Simulation summary

Task: estimate the r²SCAN result for sillenite Bi12SiO20.
Answer: energy of formation -1.45 eV/atom

Q: What does r2SCAN+rVV10 give for Mg(ClO3)2·2H2O [#14]?
A: The energy of formation is -0.88 eV/atom.

Q: What does r2SCAN+U give for NaCl-type CeO?
A: The energy of formation is -3.17 eV/atom.

Q: What does r²SCAN give for Ca2RhNbO6 [#14]?
A: The energy of formation is -2.68 eV/atom.

Q: What does r²SCAN give for KLa2NbO6 [C2/m]?
A: The energy of formation is -3.29 eV/atom.

Task: estimate the r2SCAN+U result for MgMnSi2O6 [#15].
Answer: energy of formation -2.91 eV/atom

Task: estimate the r²SCAN result for Hf2(CN2)N2 [#164].
Answer: energy of formation -1.29 eV/atom

Q: What does r²SCAN give for TlV5S8 [#8]?
A: The energy of formation is -1.17 eV/atom.

Task: estimate the r2SCAN+rVV10 result for Ag2SnTeS2 [#36].
Answer: energy of formation -0.22 eV/atom

Q: What does r2SCAN+rVV10 give for Sb2F7 [P21/m]?
A: The energy of formation is -2.52 eV/atom.

Task: estimate the r2SCAN+rVV10 result for La3CuGeSe7 [#173].
Answer: energy of formation -1.65 eV/atom

Task: estimate the r²SCAN result for hexagonal Pd2As.
Answer: energy of formation -0.36 eV/atom

Q: What does r²SCAN give for SrGe6N8 [#44]?
A: The energy of formation is -0.33 eV/atom.

Q: What does r²SCAN give for AgScCr2O8·2H2O [#2]?
A: The energy of formation is -1.72 eV/atom.

When SrI2·H2O (Pnma) is measured, the formation enthalpy is -212.2 kcal/mol for SrI2(H2O)1 (single crystal, 298 K).
Task: estimate the r²SCAN result for SrI2·H2O [#62].
Answer: energy of formation -1.54 eV/atom

Task: estimate the r2SCAN+U result for KBaFeO3 [#64].
Answer: energy of formation -2.19 eV/atom